Within r²SCAN, Hf2Zr3TiN6 (C2/m) is found to have a ΔH_f of -1.91 eV atom⁻¹.
Cu₃Mn₂F₁₂·12H₂O (No. 2) was studied in HSE, where its calculated band gap E_g equals 3.70 eV.
Au₃Ag₂Ge (No. 65) was studied in r²SCAN, where its 4d-projected local density of states at the Fermi level per eV per silver atom equals 0.048, its 5d-projected local density of states at the Fermi level per eV per gold atom equals 0.088, its 4s-projected local density of states at the Fermi level per eV per germanium atom equals 0.14 and its 4p-projected local density of states at the Fermi level per eV per germanium atom equals 0.42.
Within r²SCAN, Zn₂Cu₃Ca₂ (No. 12) is found to have an absorptive part of the interband relative permittivity at 0.5 eV of 70, an absorptive part of the interband relative permittivity at 0.75 eV of 49, an absorptive part of the interband relative permittivity at 1 eV of 35, an absorptive part of the interband relative permittivity at 1.25 eV of 20, an absorptive part of the interband relative permittivity at 1.5 eV of 11 and an absorptive part of the interband relative permittivity at 2 eV of 6.7.
Within r2SCAN+rVV10, EuLaTe₄ (No. 99) is found to have a resistivity × MFP, worst axis of 233 ×10⁻¹⁶ Ω m² and a spin polarisation of the current of -35 %.
MoSe6ICl6 (P-1) was studied in r2SCAN+U+rVV10, where its energy separation between the spin-up and spin-down valence band maxima equals 0.02 eV and its opposite-spin conduction band edge above the CBM equals 0.93 eV.
Al₄Mo₂Er (No. 139) was studied in r²SCAN, where its absorptive part of the interband relative permittivity at 0.5 eV equals 47, its absorptive part of the interband relative permittivity at 0.75 eV equals 42, its absorptive part of the interband relative permittivity at 1 eV equals 29, its absorptive part of the interband relative permittivity at 1.25 eV equals 24, its absorptive part of the interband relative permittivity at 1.5 eV equals 21 and its absorptive part of the interband relative permittivity at 2 eV equals 18.
gillardite (Cu₃NiO₆H₆Cl₂) was studied in r2SCAN+U, where its ratio of bulk modulus to shear modulus equals 2.98, its longitudinal speed of sound equals 5.43 km/s, its v_t equals 2.62 km/s, its mean acoustic wave velocity equals 2.94 km/s, its Debye temperature T_D equals 401 K and its theoretical minimum κ_L equals 1.2 W m⁻¹ K⁻¹.
Ni₃Zr₃As₄ (No. 220) was studied in r²SCAN, where its number of electrons in occupied 4d states per Zr atom equals 3.0, its centroid of the occupied Zr 4d PDOS (E_VBM = 0) equals -2.66 eV, its number of electrons in occupied 3d states per Ni atom equals 8.9, its centroid of the occupied Ni 3d PDOS (E_VBM = 0) equals -2.22 eV, its number of electrons in occupied 4s states per As atom equals 1.6 and its centroid of the occupied As 4s PDOS (E_VBM = 0) equals -11.40 eV.
La3AgZn3 (Imm2) was studied in r²SCAN, where its real relative permittivity (n² − k²) at 633 nm equals -11 and its Im(ε) at 633 nm equals 16.
Rh₄MgCu₂S₈ (No. 166) was studied in r²SCAN, where its bandgap pressure coefficient α_P equals -0.6 meV/GPa, its calculated band gap volume deformation potential equals 0.07 eV, its calculated logarithmic volume derivative of the minimum direct bandgap equals 0.31 eV and its bulk modulus (K) equals 114 GPa.
Within r2SCAN+rVV10, InZnGdTe₃ (No. 63) is found to have an E_hull of 38 meV per atom, a cohesive energy of 3.59 eV atom⁻¹, a density of 6.39 g cm⁻³ and a ΔH_f (incl. SOC) of -0.891 eV atom⁻¹.
Na2Cr2AsSe6 (C2/m) was studied in r²SCAN, where its ΔH_f equals -0.82 eV atom⁻¹.
Ga₁₆Ru₇Hf₆ (No. 225) was studied in r²SCAN, where its real relative permittivity (n² − k²) at 633 nm equals -3.6 and its Im(ε) at 633 nm equals 16.
Within r²SCAN, CaTaIr (P4/nmm) is found to have an unscreened free-electron (Drude) plasma energy of 3.93 eV, a smallest eigenvalue of the unscreened plasma frequency tensor of 1.95 eV, a lowest plasmon frequency of 13.60 eV, a solar-weighted absorptance of an optically thick sample of 55 %, a visible light transmittance of a 10 nm film of 33 % and a width of the hyperbolic region of 0.00 eV.
Be₂ZnKF₈ (No. 148) was studied in r²SCAN, where its minimum beryllium–fluorine bond distance d_min equals 1.53 angstrom, its minimum zinc–fluorine bond distance d_min equals 1.96 angstrom and its minimum potassium–fluorine bond distance d_min equals 2.81 angstrom.